Computed values

| formula | case | theory | theoretical widest gap near the Fermi level [eV] | theoretical gap between filled and empty levels [eV] |
|---|---|---|---|---|
| monoclinic barium orthotitanate | H atom occupying an O lattice site (H_O) (site 1 of 4), 1 in 16 | mBEEF | 3.446 | 1.064 |